Task: estimate the r2SCAN with HSE06 band edges result for interstitial O in Mg3Nb2O8 [Cmce] (in the growth that favours it most).
Answer: formation energy at the VBM for charge state +2 -0.59 eV, formation energy at the VBM for charge state +1 0.27 eV, formation energy at the VBM for charge state 0 2.56 eV, formation energy at the VBM for charge state -1 5.59 eV and formation energy at the VBM for charge state -2 8.79 eV

Task: estimate the HSE06 hybrid DFT result for W on Nb's site in BiNbO4 [P-1] (site 2i at 0.28 0.66 0.68).
Answer: (+/0) CTL above the VBM 3.12 eV and (+/0) CTL below the CBM 0.72 eV

Q: What does r2SCAN+rVV10 give for C14H14CuN4O8(01-1) surface [P-1, no. 2] (H termination above H (out of CH), C (out of CH), O, H (out of CH), CN, C (out of CH) and CH, from the bulk band edges)?
A: The E_vac − E_VBM is 4.81 eV.

Q: What does r2SCAN meta-GGA give for a neutral missing hafnium atom (v_Hf) in Hf3InN2 [P6_3/mmc, no. 194] (4f position, fractional coordinates 1/3, 2/3, 0.13, hafnium-rich environment)?
A: The formation energy is 2.53 eV.

Task: estimate the r2SCAN meta-GGA result for the (011) surface of Sc3Mg4Al [Immm] (ending in half a plane of Sc over Mg, Mg, Sc and Al).
Answer: WF 3.54 eV

Q: What does r2SCAN meta-GGA give for Nb6SbTe(110) surface [Pm-3, no. 200] (half a plane of SbTe termination above 2 Nb)?
A: The E_surf is 1.91 J/m^2.

Task: estimate the r2SCAN meta-GGA result for Cu2GaInS4(101) surface [I-4, no. 82] (Cu termination above S and Cu, from the bulk band edges).
Answer: conduction band minimum below the vacuum level 4.50 eV

Task: estimate the r2SCAN meta-GGA result for AgGaMg2S4(101) surface [I-42m, no. 121] (half a plane of Ag termination above S).
Answer: E_surf 0.66 J/m^2

Task: estimate the RPA+ on r2SCAN's orbitals result for interstitial beryllium diffusion in zinc-blende indium monophosphide (charge state +2).
Answer: migration energy E_m for 3D transport 1.02 eV

Q: What does HSE06 hybrid DFT give for a random mixed crystal of Zr0.889Hf0.111Se2 [P-3m1, no. 164]?
A: The computed electronic band gap is 0.98 eV.

Q: What does r2SCAN meta-GGA give for ordered IrGe0.75Si0.25(101) surface [Pm, no. 6] (Ge termination above Ge and 2 Ir)?
A: The WF is 4.92 eV.

Task: estimate the r2SCAN meta-GGA result for defect chalcopyrite zinc selenogallate(110) surface (half a plane of GaSe2 termination above Se, from the bulk band edges).
Answer: conduction band minimum below the vacuum level 4.52 eV

Task: estimate the r2SCAN meta-GGA result for the (0001) surface of rubidium hexafluorozirconate (Rb2ZrF6) [P-3m1, no. 164] (Rb termination above 3 F).
Answer: E_surf 0.21 J/m^2

Task: estimate the HSE06 hybrid DFT result for CdCl5Cs3(110) surface [I4/mcm, no. 140] (CsCl2 termination above Cs2Cd2Cl4, from the bulk band edges).
Answer: E_vac − E_VBM 6.65 eV

Task: estimate the r2SCAN meta-GGA result for N6Sc5Ti(10-1) surface [C2/m, no. 12] (N6Sc5Ti termination above N6Sc5Ti).
Answer: isotropic part of the surface stress tensor (positive for tension) 3.2 N/m

Q: What does HSE06 hybrid DFT give for magnesium on the copper site (Mg_Cu) in stannite-type CuInS4Zn2?
A: The (+/0) CTL above the VBM is 2.01 eV and the (+/0) CTL below the CBM is 0.03 eV.

Task: estimate the r2SCAN meta-GGA result for the (011) surface of ruthenium monosilicide (RuSi) [Immm, no. 71] (Si termination above Ru).
Answer: surface relaxation Δz of the outer Si atoms (relative to the slab center, outward positive) 0.04 angstrom

Q: What does HSE06 hybrid DFT give for RbTe2Y(10-10) surface [P6_3/mmc, no. 194] (Rb (out of RbTe2) termination above 2 Te (out of RbTe2) and 2 Y, from the bulk band edges)?
A: The E_vac − E_VBM is 4.43 eV.

Task: estimate the r2SCAN meta-GGA result for the (100) surface of calcium indium oxide (CaIn2O4) [Fd-3m, no. 227] (half a plane of Ca termination above 2 O).
Answer: surface relaxation Δz of the outer Ca atoms (relative to the slab center, outward positive) -0.78 angstrom

Task: estimate the r2SCAN meta-GGA result for the (211) surface of cubic HfO2 [Fm-3m] (ending in O (out of HfO2) over HfO (out of HfO2) and HfO2).
Answer: computed forbidden gap width at the crystal surface 3.82 eV

Q: What does r2SCAN with HSE06 band edges give for nitrogen on the oxygen site (N_O) in BiBrO2Sr [Cmcm, no. 63] (Δμ at the growth limit of lowest defect ΔH_f)?
A: The E_form (E_F at midgap) is 2.98 eV.

Q: What does HSE06 hybrid DFT give for the fluorine interstitial next to antimony on the silicon site (F_i–Sb_Si) in zinc-blende Si0.5Ge0.5 (long-range-ordered alloy) (remark: F_i can rearrange into a lower defect)?
A: The binding energy E_b for Sb_Si^{+} + F_i^{-} ⇌ (Sb_Si-F_i)^{0} (isolated defects minus complex) is 0.39 eV.

Q: What does r2SCAN+rVV10 give for a small hole polaron in cinnabar-type mercury(II) selenide (remark: no self-trapped carrier was found)?
A: The self-trapping energy is 0.00 eV.

Q: What does r2SCAN+rVV10 give for Bi3SCl7 [P3m1]?
A: The computed lowest direct bandgap including spin-orbit interaction is 2.36 eV.

Q: What does r2SCAN+rVV10 with HSE06 band edges give for an antimony antisite on the selenium site (Sb_Se) in BaSb2Se4 [P2_1/c, no. 14] (4e site (0.4, 0.08, 0.4)) (remark: further charges may be stable)?
A: The (2+/+) CTL above the VBM is 0.16 eV, the (2+/+) CTL below the CBM is 1.49 eV, the (+/−) CTL above the VBM is 0.57 eV and the (+/−) CTL below the CBM is 1.08 eV.

Task: estimate the r2SCAN+rVV10 with HSE06 band edges result for Te vacancy in Ba6Te3SeS2 [C2/m] (site 2a at 0 0 0, in the growth that favours it most) (remark: further charges may be stable).
Answer: formation energy at the VBM for charge state +2 -3.27 eV and formation energy at the VBM for charge state +1 -1.93 eV

Task: estimate the r2SCAN meta-GGA result for LiO8Ta3 [C2/c, no. 15].
Answer: energy above hull (E_hull) 0.0 meV/atom, atomization energy per atom 7.05 eV per atom, ρ 8.18 g cm⁻³ and ΔH_f (incl. SOC) -3.036 eV per atom

Q: What does HSE06 hybrid DFT give for a random mixed crystal of Sn0.125Cd0.875S [P6_3mc, no. 186] (remark: The cell didn't keep the structure that is given, since its atoms moved up to 1.8 Å from their sites, so its values are those of a distorted form)?
A: The computed electronic band gap is 1.49 eV.

Task: estimate the HSE06 hybrid DFT result for a random mixed crystal of ZnGe0.875Ti0.125O3 [R-3, no. 148].
Answer: computed electronic band gap 4.58 eV

Task: estimate the r2SCAN meta-GGA result for a neutral missing nickel atom (v_Ni) in In4NiPr [Cmcm, no. 63] (μ_Ni at the Ni-rich limit).
Answer: formation energy 0.63 eV

Task: estimate the r2SCAN+U result for InO4W(001) surface [P2_1/c, no. 14] (O termination above O and InW, from the bulk band edges).
Answer: E_vac − E_VBM 5.27 eV

Task: estimate the r2SCAN meta-GGA result for the (001) surface of TiRu7O16 [Immm] (ending in TiRuO4 over Ru2O4).
Answer: WF 4.63 eV